crystal, space group, method, Reuss bulk modulus at 300 K by a learned potential [GPa]
NaMn3AlO8, R-3m, "a learned potential, Reuss's bound at 300 K, on a structure that the potential relaxed and DFT didn't", 123.5
TaNbOs8, C2, "a learned potential, Reuss's bound at 300 K, on a structure that the potential relaxed and DFT didn't", 347.5